LaPdGaAl2, thin film exposing the (100) face, thickness ≈ 9 Å, indexed as {100} in the underlying tetragonal cell, In substituted for the outermost Al / HSE06 / computed VBM–CBM gap 0.00 eV
Hg3Zn2Te5(100) surface (space group Imm2), slab thickness = 6.7 Å / HSE12 / electron affinity (EA) 3.60 eV
Fr2ThAt6 (space group Fm-3m), Cl_{At}, 1/24 substitution / PET-MAD-S 1.6 (machine-learned potential) / ΔE_sub -1.24 eV
Ti3AgS6 (space group R-3) / PBEsol / computed VBM–CBM gap 0.00 eV
La3Al2Sn2(100) surface (space group Immm), slab thickness = 11.0 Å / r2SCAN+SOC (remark: doubtful: it includes the strain energy of another functional's geometry) / E_surf 1.01 J/m²
Cd2As2O7 (space group P-1) / PBEsol / formation energy per atom -1.28 eV/atom
Hf4NiSn (space group P4/mcc), (101) surface, 8.4 Å film / optB86b-vdW / electronic density of states near the Fermi level (within about 0.2 eV) 1.145 states/eV per atom
Ca5Bi2O2 (space group P4/mmm) / LDA / bulk elastic modulus 64 GPa
V4WRu(110) surface (space group P4/mmm), slab thickness = 8.4 Å / PET-OMat-S (machine-learned potential) / E_surf 2.76 J/m²
SiO2 (space group Ibam), Be_{Si} (site 2 of 2), 1/12 substitution / HSE06 / unit cell dimension a 5.010 Å / b-axis lattice constant 10.95 Å / c lattice constant 8.899 Å / average bond length at the dopant site (4 nearest neighbors) 1.615 Å / relative change in mean atomic volume -0.352 %
TiRh3 (space group Pm-3m), (111) surface, 13.2 Å film / MS-PBEl (remark: doubtful: it includes the strain energy of another functional's geometry) / E_surf 2.37 J/m²
CdHg2Zn2Se5(100) surface (space group Imm2), slab thickness = 4.2 Å / vdW-DF2 (remark: doubtful: it includes the strain energy of another functional's geometry) / E_surf 0.33 J/m²
ScRhPtZn (space group F-43m), neutral Pt vacancy, 32-atom cell, from the pure elements / PBEsol / E_f 2.04 eV
CrN2 (space group P-6m2), V_{Cr} (q = 0), supercell size: 36 atoms / r2SCAN / mean radial shift ⟨Δr⟩ of the defect's first neighbours (negative if inward) 0.108 Å / maximum host-atom displacement 0.113 Å
c-Zr3N4 (space group I-43d), Y substituting for Zr, 1 in 12 / PET-MAD-S 1.6 (machine-learned potential) / ΔE_sub 0.94 eV
In4Ga4As3Sb5 (space group Pmm2), Sn_{Sb} (site 2 of 5), 1/10 substitution / HSE06 (remark: doubtful) / net spin magnetic moment per cell 0.500 μB / largest on-site spin moment 0.092 μB
BaZn2(110) surface (space group Imma), slab thickness = 6.3 Å / AM05 / WF 1.25 eV
PtPd5GeSi2 (space group Amm2), Cu_{Pd} (site 3 of 3), 1/20 substitution / HSE06 (remark: doubtful: it includes the strain energy of another functional's geometry) / ΔE_sub 0.83 eV
YRh2Zn2(100) surface (space group P4/mbm), slab thickness = 7.2 Å / r2SCAN (remark: doubtful) / WF 4.26 eV
LaAl3Si (space group I4mm), In substituting for Al (5-fold site), 1 in 15 / LAK (remark: doubtful: it includes the strain energy of another functional's geometry) / ΔE_sub 0.56 eV
Ti3Pd4 (space group R-3) / HSE06 / electronic density of states near the Fermi level (within about 0.4 eV) 0.580 states/eV per atom
Nb3Ni5Sb5 (space group C2), Mn_{Nb} (site 1 of 2), 1/6 substitution / r2SCAN+rVV10 (remark: doubtful: the moment doesn't fit the electron count, so bands are partly filled on this k-mesh) / net spin magnetic moment per cell 2.111 μB / largest on-site spin moment 3.784 μB
WRu3Al2, (110) film, about 8 Å thick ({110} on the underlying cubic axes), with Cu for the outermost Al / r2SCAN / WF 4.84 eV
CoAl3 (space group P42/mnm), (100) surface, 12.4 Å film / LDA / WF 4.44 eV
Ra2YMoO6 (space group Fm-3m) / PET-MAD-S 1.6 (machine-learned potential) / G_VRH 63.38 GPa / modulus of elasticity (Hill average) 161.4 GPa / stiffness matrix element C11 225.9 GPa / stiffness matrix element C12 64.93 GPa / stiffness matrix element C44 53.98 GPa / polycrystalline Poisson's ratio ν (Hill average) 0.273
KAu2PSe4 (space group I222) / PBEsol / 50th-percentile optical transition energy 3.968 eV
FeTeO3F(001) surface (space group P2_1/c), slab thickness = 12.3 Å / HSE06 (remark: not the ground state) / average nearest-neighbor distance 1.882 Å / geometric slab thickness excluding atomic radii 10.60 Å / min. internuclear distance 1.854 Å
HfTeSe4 (space group P2/m), sheet, 3 layers / r2SCAN+D3(BJ) (remark: doubtful) / hole eff. mass (directional harmonic avg.) 0.285 m_e
2H-GaS, Re_{Ga}, 1/16 substitution / HSE06+D3(BJ) (remark: doubtful: the moment doesn't fit the electron count, so bands are partly filled on this k-mesh) / net spin magnetic moment per cell 1.5 μB / largest on-site spin moment 1.169 μB
SiSb2Te4 (space group R-3m), sheet, 1 layer / optPBE-vdW / electron affinity (EA) 4.29 eV
BaCuCrAs2 (space group I-4m2) / HISS / computed VBM–CBM gap 0.00 eV
Rb2N3I(100) surface (space group P4/mbm), slab thickness = 9.3 Å / HSE06 / average nearest-neighbor distance 2.216 Å / geometric slab thickness excluding atomic radii 7.589 Å / min. internuclear distance 1.161 Å